Calculated properties

crystal & case & functional & remark & result \\
\hline
amorphous InGaZnO4 of low density (5.24 g/cm³) & Ga atom (bonded to 4 O; 3.67 Å from the defect) at an O vacancy (charge +2; the missing O was bonded to 2 Ga and 1 Zn; nearest metals Zn at 1.7 Å, Ga at 2.6 Å, Ga at 2.8 Å, Ga at 3.6 Å and Ga at 3.7 Å) & r2SCAN & such values missed their lab check; a learned potential made the glass; includes a lasting rearrangement of the glass & quadrupole coupling C_Q of ⁷¹Ga 22.7 MHz; field-gradient asymmetry η 0.12 \\
indium gallium oxide (amorphous, 1 In per 5 Ga) & Ga atom (bonded to 4 O; 2.51 Å from the defect) at interstitial H (charge +1; as a hydroxyl; nearest metals Ga at 2.3 Å, Ga at 2.4 Å, Ga at 2.5 Å, Ga at 2.8 Å and Ga at 3.4 Å) & LAK on r²SCAN geometries & such values missed their lab check; a learned potential made the glass; includes a lasting rearrangement of the glass; the sign means little, as η is near 1 & quadrupole coupling C_Q of ⁷¹Ga -14.1 MHz \\
amorphous multicomponent oxide with In, Ga and Zn cations in a mole ratio of 1:3:2 & Ga atom (bonded to 4 O; 3.94 Å from the defect) at interstitial H (charge -1; as H on metal; nearest metals Ga at 1.5 Å, Zn at 2.6 Å, Ga at 3.0 Å, Ga at 3.0 Å and Ga at 3.1 Å) & LAK on r²SCAN geometries & such values missed their lab check; a learned potential made the glass; usually not the lowest form at this charge & quadrupole coupling C_Q of ⁷¹Ga -19.8 MHz \\
glassy Ga2O3 & Ga atom (bonded to 5 O; to 4 O without the defect; 3.20 Å from the defect) at an O vacancy holding one H (charge +1; as H on metal; the missing O was bonded to 3 Ga; nearest metals Ga at 1.7 Å, Ga at 1.9 Å, Ga at 2.1 Å, Ga at 3.3 Å and Ga at 3.4 Å) & LAK on r²SCAN geometries & such values missed their lab check; a learned potential made the glass & quadrupole coupling C_Q of ⁷¹Ga -6.2 MHz \\